Simulation summary

Crystal; Symmetry; Method; Result
SrSc4Si5O17; No. 11; r²SCAN; "average Bader volume of Sr 17.8 Å^3; average Bader volume of Sc 8.7 Å^3; average Bader volume of Si 2.7 Å^3; average Bader volume of O 14.9 Å^3"
WCrPt14; No. 123; r²SCAN; "average Bader volume of W 12.2 Å^3; average Bader volume of Cr 9.2 Å^3; average Bader volume of Pt 15.8 Å^3"
UCdBi2; No. 123; r2SCAN+rVV10; "average Bader volume of U 23.8 Å^3; average Bader volume of Cd 23.1 Å^3; average Bader volume of Bi 30.8 Å^3"
LaZr4Zn5; No. 123; r²SCAN; "average Bader volume of La 24.5 Å^3; average Bader volume of Zr 17.1 Å^3; average Bader volume of Zn 20.8 Å^3"